DFT results

Compound, Space group, System, Functional, Result
Nb2AuC, P63/mmc, -, MS-PBEl, density of states within about 0.2 eV of the Fermi energy 0.504 states/eV per atom
VAu4, I4/mmm, -3% biaxial strain in the (001) plane, r²SCAN, density of states within about 0.2 eV of the Fermi energy 0.572 states/eV per atom; mean in-plane stress (negative in compression) -4.449 GPa
TaV2C2, R-3m, -, r²SCAN+SOC, density of states within about 0.2 eV of the Fermi energy 0.501 states/eV per atom
MgRu2B2, P4/mbm, -, r²SCAN, density of states within about 0.2 eV of the Fermi energy 0.378 states/eV per atom
Au2ZnGeTe4, I-42m, -, PBEsol+D3(BJ), density of states within about 0.2 eV of the Fermi energy 0.211 states/eV per atom
NbPt, P2/m, -, AM05, density of states within about 0.2 eV of the Fermi energy 0.570 states/eV per atom
CrB-type NbB, Cmcm, -, DFT-LDA, density of states within about 0.2 eV of the Fermi energy 0.241 states/eV per atom; mean Fermi velocity ⟨v_F⟩ 5.802 10⁵ m/s
LaHfNi, P4/nmm, -, r²SCAN-L, density of states within about 0.2 eV of the Fermi energy 0.874 states/eV per atom
AuInTe4, C2/m, -, r²SCAN, density of states within about 0.2 eV of the Fermi energy 0.366 states/eV per atom
Au2Cu, I4/mmm, -, GGA-PBEsol, density of states within about 0.2 eV of the Fermi energy 0.300 states/eV per atom; mean Fermi velocity ⟨v_F⟩ 10.58 10⁵ m/s; VRH shear modulus G 31.01 GPa; polycrystalline Young's modulus (Hill) 87.73 GPa; Poisson's ratio (Voigt–Reuss–Hill average) 0.415; polycrystalline longitudinal elastic wave velocity v_l 3.568 km s⁻¹
AgPdSn, Amm2, using the AgInSn cell parameters, GGA-PBEsol, density of states within about 0.2 eV of the Fermi energy 0.409 states/eV per atom; mean Fermi velocity ⟨v_F⟩ 7.329 10⁵ m/s; orientationally averaged unscreened plasma frequency 5.783 eV; direction-averaged ρλ 13.10 10⁻¹⁶ Ω m²
MAX-phase Ti2GaN, -, -, SCAN+rVV10, density of states within about 0.2 eV of the Fermi energy 0.405 states/eV per atom
TiIrAuCu, Pmmm, -, r²SCAN+D3(BJ), density of states within about 0.2 eV of the Fermi energy 0.884 states/eV per atom; mean Fermi velocity ⟨v_F⟩ 2.679 10⁵ m/s; orientationally averaged unscreened plasma frequency 3.994 eV; direction-averaged ρλ 10.67 10⁻¹⁶ Ω m²
Sc2TiB6, P6/mmm, -, r²SCAN, density of states within about 0.2 eV of the Fermi energy 0.258 states/eV per atom; VRH shear modulus G 223.2 GPa; polycrystalline Young's modulus (Hill) 497.0 GPa; C11 563.1 GPa; C12 47.47 GPa; C13 77.62 GPa
Sr2Au3Ge, R-3m, +0.75% biaxial strain parallel to (0001), GGA-PBEsol, density of states within about 0.2 eV of the Fermi energy 0.403 states/eV per atom; strain energy per atom 1.118 meV per atom; mean in-plane stress (negative in compression) 0.943 GPa
CdNbNi2, P4/mmm, using the CdNbPt2 cell parameters, GGA-PBEsol, density of states within about 0.2 eV of the Fermi energy 0.778 states/eV per atom
SrMgAg5, I-4m2, -0.75% axial strain in the [001] direction, optB88-vdW, density of states within about 0.2 eV of the Fermi energy 0.377 states/eV per atom
YPd2ZnGa2, P-3m1, -, DFT-LDA, density of states within about 0.2 eV of the Fermi energy 0.429 states/eV per atom
HfPt, P4/nmm, -, WC, density of states within about 0.2 eV of the Fermi energy 0.772 states/eV per atom; mean Fermi velocity ⟨v_F⟩ 3.940 10⁵ m/s
TiAs (titanium arsenide), P63/mmc, +4.5% axial strain in the [11-20] direction, HSE, density of states within about 0.2 eV of the Fermi energy 0.328 states/eV per atom; strain energy per atom 14.51 meV per atom; stress along the uniaxial loading direction (positive for tension) 6.567 GPa
Ir2CuAl, Fm-3m, -, HSEsol, density of states within about 0.2 eV of the Fermi energy 0.513 states/eV per atom; mean Fermi velocity ⟨v_F⟩ 7.026 10⁵ m/s; VRH shear modulus G 126.6 GPa; polycrystalline Young's modulus (Hill) 328.0 GPa; C11 385.4 GPa; C12 208.2 GPa
SrInAlGe2, P3m1, -, GGA-PBEsol, density of states within about 0.2 eV of the Fermi energy 0.128 states/eV per atom; VRH shear modulus G 30.22 GPa; polycrystalline Young's modulus (Hill) 76.10 GPa; C11 106.2 GPa; C12 38.32 GPa; C13 26.84 GPa
Zr6WPt, I4/mmm, -2.4% axial strain in the [110] direction, r²SCAN+SOC, density of states within about 0.2 eV of the Fermi energy 1.024 states/eV per atom; strain energy per atom 5.480 meV per atom; stress along the uniaxial loading direction (positive for tension) -3.533 GPa
Mg2Sc2Pt3, R-3m, -, HSE, density of states within about 0.2 eV of the Fermi energy 0.463 states/eV per atom
HfMo2N, Cmmm, using the HfTi2N cell parameters, MS2, density of states within about 0.2 eV of the Fermi energy 0.802 states/eV per atom; mean Fermi velocity ⟨v_F⟩ 3.322 10⁵ m/s
LaNiAl, C2/m, -, r²SCAN, density of states within about 0.2 eV of the Fermi energy 0.457 states/eV per atom; direction-averaged ρλ 24.13 10⁻¹⁶ Ω m²
WMo2, Cmcm, -, GGA-PBEsol, density of states within about 0.2 eV of the Fermi energy 0.574 states/eV per atom; orientationally averaged unscreened plasma frequency 7.878 eV; direction-averaged ρλ 7.132 10⁻¹⁶ Ω m²
β″-MgAl3, -, using the MgGa3 cell parameters, r²SCAN, density of states within about 0.2 eV of the Fermi energy 0.320 states/eV per atom; orientationally averaged unscreened plasma frequency 9.597 eV; direction-averaged ρλ 7.425 10⁻¹⁶ Ω m²
MgScHf, P4/nmm, -, DFT-LDA, density of states within about 0.2 eV of the Fermi energy 0.939 states/eV per atom
Ti2PtPdIn2, P-6m2, -, DFT-LDA, density of states within about 0.2 eV of the Fermi energy 0.710 states/eV per atom
CuAl2-type AgIn2, -, -4.5% biaxial strain parallel to (110), HISS, density of states within about 0.2 eV of the Fermi energy 0.283 states/eV per atom; mean in-plane stress (negative in compression) -5.281 GPa
YCuNiP2, I-4m2, using the CaCuNiP2 cell parameters, optB88-vdW, density of states within about 0.2 eV of the Fermi energy 0.470 states/eV per atom